First-principles data

2H-MoTe2 (P63/mmc) with Ta on 3.12% of the Mo sites (4.1×10²⁰ cm⁻³), bulk layered crystal, periodic array of neutral dopants, at the undoped r2SCAN+rVV10 lattice, no spin-orbit coupling by r²SCAN on r²SCAN+rVV10 geometries (remark: the same calculation in HSE06 missed its lab check; the sampled k-points may miss some valleys) => optical effective mass of the holes 1.36 m_e, unscreened plasma energy 0.642 eV
monoclinic (P21/c) HfO2 with La on 12.5% of the cation sites, Ge on 6.25% of the cation sites and compensating vacancies on 3.12% of the O sites, stress-free, one quasi-random Hf26La4Ge2O62 cell by r²SCAN+rVV10 (remark: the monoclinic phase is strongly distorted) => effective coordination number of O 3.1, mean bond length of O 2.110 Å
interstitially incorporated Li in amorphous Ta$_{3}$N$_{5}$, charge +1, mean over cells by r²SCAN (remark: not checked against measurements; a learned potential made the glass; a lower path may be missing) => barrier to migrate 10 Å from its lowest site 2.12 eV
LuPtSi (#62), r2SCAN structure, axes b < a < c by PBEsol + Boltzmann transport with a constant relaxation time (remark: the same calculation in r2SCAN missed its lab check on Hall coefficients for a constant mean free path; so anisotropic that a polycrystal's value can lie far from the mean) => ordinary weak-field Hall coefficient at 295 K (negative if electron-like) (field along a) 5.89 ×10⁻¹⁰ m³/C, ordinary weak-field Hall coefficient at 295 K (negative if electron-like) (field along b) 0.713 ×10⁻¹⁰ m³/C, ordinary weak-field Hall coefficient at 295 K (negative if electron-like) (field along c) 3.24 ×10⁻¹⁰ m³/C, ordinary weak-field Hall coefficient at 295 K (negative if electron-like) (averaged over directions) 3.28 ×10⁻¹⁰ m³/C
bromellite (BeO), As on the Be site by HSE (remark: an unsure finite-size correction; the host's gap may be too narrow) => transition level above valence band (-3/-5) 8.66 eV, transition level below conduction band (-3/-5) 0.90 eV
reaction Ir(Me-amd)(CO)2* → Ir(CH3NC(CH2)NCH3)(CO)2* + H* on Si-terminated IrSi(011) (axes b < a < c), Me-amd: N,N'-dimethylacetamidinate by rev-vdW-DF2 (remark: this method missed its lab check) => activation barrier from the adsorbed reactant 1.10 eV, energy of the transition state relative to the gas-phase reactant -2.47 eV
Ge dangling bond backed by two Si and one Ge near the interface of SiO$_{2}$ on relaxed Si$_{0.25}$Ge$_{0.75}$(001), 1.4 Å into the Si0.25Ge0.75 from interface 1, total charge 0, reaction: Ge• + HF → Ge-F + H by LC-ωPBE (remark: one path at one site in one model; the released atom ends up bonded, not free; not checked against measurements) => forward barrier 1.85 eV
Ga$_{2}$O$_{3}$ (amorphous), O atom (bonded to 3 Ga; 3.66 Å from the defect) at interstitial H (charge -1; as H on metal; nearest metals Ga at 1.6 Å, Ga at 1.9 Å, Ga at 2.8 Å, Ga at 2.9 Å and Ga at 2.9 Å) by LAK on r²SCAN geometries (remark: such values missed their lab check; a learned potential made the glass; usually not the lowest form at this charge) => quadrupole coupling C_Q of ¹⁷O 5.17 MHz
Si(001)-2×1 surface without adsorbates, band of the bend of SiH bonded to two Cl and Ge (the lower in wavenumber of 2 such; one mode per cell) at the reacting site after the step SiH2Cl2(g) → SiHCl2* + H* (at neighbouring atoms of two dimers in one row (bare Ge and bare Ge)), 2.4 nm² cell by GGA-PBEsol (remark: the product may have lower forms) => harmonic wavenumber 690 cm-1
Sr$_{2}$Cu$_{6}$P$_{5}$ (#139), r2SCAN structure by r²SCAN with spin–orbit coupling => product ρλ of resistivity and mean free path (constant mean free path, along a) 27.8 ×10⁻¹⁶ Ω m², product ρλ of resistivity and mean free path (constant mean free path, along c) 39.9 ×10⁻¹⁶ Ω m², product ρλ of resistivity and mean free path (constant mean free path, from the conductivity's mean over directions) 30.9 ×10⁻¹⁶ Ω m²
YAl3N4 (Cm), Si on N's site, an ordered alloy, on the 2a site with 4 Al neighbours at a mean 2.02 Å by r²SCAN with HSE06 band edges (remark: a lower state may be missing; the host's gap may be too narrow; this method missed its lab check) => transition level above valence band (0/-1) 2.12 eV, transition level below conduction band (0/-1) 1.59 eV
amorphous In-Ga-Zn-O (In:Ga:Zn = 4:2:3), O atom (bonded to 1 In and 2 Zn; 3.71 Å from the defect) at an O vacancy holding one H (charge -1; as H on metal; the missing O was bonded to 2 In and 2 Zn; nearest metals Zn at 1.8 Å, Zn at 1.9 Å, In at 2.1 Å, In at 2.5 Å and Zn at 3.6 Å) by r²SCAN (remark: such values missed their lab check; a learned potential made the glass; it may ionize in a larger cell; metals trap two of the electrons, and in HSE06 such forms are almost never as stable as charge +1) => quadrupole coupling C_Q of ¹⁷O 5.04 MHz, field-gradient asymmetry η 0.55
gas-phase dissociative electron attachment e⁻ + SbH2(OMe) → SbH2⁻ + OCH3 by PBE0-D3(BJ)//ωB97X-D3(BJ) (remark: not checked against measurements) => thermochemical threshold energy at 0 K 1.24 eV
MoSi2 (I4/mmm), Ni migration by the vacancy mechanism, on Mo's site, paired with a vacancy of Mo by r²SCAN (remark: this method missed its lab check; may not be converged with the cell's size; an upper bound) => activation energy of diffusion at a fixed vacancy concentration 5.92 eV
aqueous [Si(C2H4NO2)(OH)5]²⁻, octahedral, singlet, ligand bound by 1 amine N; ligand, in any protonation state: glycinate by B3LYP-D4/C-PCM with no outer waters => bond length from Si to the ligand's amine N 2.154 Å, shortest bond length from Si to hydroxide 1.765 Å, longest bond length from Si to hydroxide 1.782 Å
bcc molybdenum (110) junction containing 12.5 carbon atoms per square nanometre at the interface, listed from the bottom up, close-packed rows parallel by GGA-PBEsol (remark: the same calculation in r2SCAN missed its lab check; an idealized interface; the parted faces rebuild; a lower structure may exist) => work of separation (at the weakest cut) 5.38 J/m²